Calculated properties

crystal  symmetry  system  lab value  functional  remark  result
Al5P3As2  I-4m2  -  -  DFT-LDA  -  calculated bandgap energy 1.30 eV
Zr4TiV3As4  C2/m  -  -  r²SCAN  -  volume per atom 16.9 A^3/atom
NiCo3Fe2  C2/m, monoclinic  -  -  SOGGA11  -  density of states within about 0.2 eV of the Fermi energy 1.022 states/eV per atom; DOS spin polarization near E_F -66.16 %; largest local spin magnetic moment μ_spin 2.621 μB
Ca2GeO4  Ama2, orthorhombic  -  -  GGA-PBEsol  -  bulk modulus B 86 GPa
ordered KNa0.5Li0.5Te  P-4m2, tetragonal  -  -  AK13  -  average high-frequency dielectric constant 3.364; long-wavelength index of refraction (isotropic average) 1.834; refractive index difference n_e − n_o -0.037
Pd3Ti2ZrSi3  P3m1, trigonal  -  -  r²SCAN  -  volume per atom 17.3 A^3/atom
Pt4VHf3  I4mm, tetragonal  -  -  r²SCAN  doubtful: the cell and its end members may not have kept one structure  mixing energy relative to HfPt and VPt in the P4/nmm structure 47.70 meV atom⁻¹
SnTi3O8  Immm, orthorhombic  -  -  GGA-PBEsol  -  ΔH_f -2.74 eV per atom
PbAg2SrCl6  R-3, rhombohedral  +1.5% strain along [1-100], no Poisson relaxation  -  MN12-SX  -  calculated lowest direct bandgap 4.750 eV
r-BN  -  +1% axial strain in the [11-20] direction  unstrained BN (hexagonal, P63/mmc): exciton binding energy 130 meV; unstrained BN (zincblende, F-43m): refractive index 2.117 (nominally at 540-590 nm)  HSE06+BSE  -  E_B of the lowest-lying direct exciton 0.826 eV; photon energy of the first optically allowed exciton resonance 5.139 eV; index of refraction n at a wavelength of 589 nm accounting for electron-hole attraction 2.214
rutile VO2  P42/mnm, tetragonal  -  a = 4.54 Å (rutile, X-ray diffraction), density 4.65 g/cm³ (C4 (rutile type))  r²SCAN  -  unit cell dimension a 4.540 Å; lattice constant c 2.830 Å; mass per unit volume 4.721 g cm⁻³; mean nearest-neighbor separation 1.910 Å; average distance from V to its 6 nearest neighbors 1.916 Å
LiO2Cl  Cmcm  -  -  DFT-LDA  -  calculated lowest direct bandgap 3.059 eV
Ga3BP4  P-4m2, tetragonal  -  -  DFT-LDA  -  electron band mass 0.31 mₑ
NbMoCuAl5  Pmm2  -  -  MACE-MPA-0 (machine-learned potential)  -  ΔH_f -0.33 eV per atom
In2ScYN4  P4mm, tetragonal  (001) biaxial strain, ε = +2%  -  r²SCAN  -  total energy per atom referenced to zero strain 8.759 meV atom⁻¹; average of the two in-plane principal stresses (tension taken as positive) 5.198 GPa
delafossite CuInO2  R-3m  -1.5% uniaxial strain along [11-20]  -  HSE  -  minimum optical phonon frequency ω_min at the Γ point (imaginary modes negative) 125.6 cm^-1
BiLi2RbBr3Cl3  P1, triclinic  (100) biaxial strain, ε = +0.5%  -  HISS  -  calculated lowest direct bandgap 4.863 eV
CuNiAs2  P-3m1, trigonal  -  -  GAM  -  minimum optical phonon frequency ω_min at the Γ point (imaginary modes negative) 84.86 cm^-1
Ga2Au2Ba  I4/mmm, tetragonal  -  -  mBEEF  -  volume per atom 22.9 A^3/atom
Hf2N2O  I4/mmm, tetragonal  -  -  GGA-PBEsol  -  average high-frequency dielectric constant 5.483; long-wavelength index of refraction (isotropic average) 2.342; refractive index difference n_e − n_o -0.444
KLiSe  P-6m2  -  -  optPBE-vdW  -  electron band mass 0.29 mₑ
GaMo4C2As  P-6m2, hexagonal  -  -  GGA-PBEsol  -  c33 335.8 GPa; c44 77.71 GPa; Hill-averaged Poisson ratio 0.330; polycrystalline P-wave velocity 6.101 km s⁻¹; transverse wave speed c_T in a polycrystalline solid 3.072 km s⁻¹; Debye temperature (elastic) 435.3 K
InTlS2  R3m, rhombohedral  -  -  r²SCAN  -  ΔH_f -0.70 eV per atom
HfNbCSn  P-6m2, hexagonal  at the lattice parameters of VNbCSn  -  r²SCAN+SOC  -  density of states within about 0.2 eV of the Fermi energy 0.510 states/eV per atom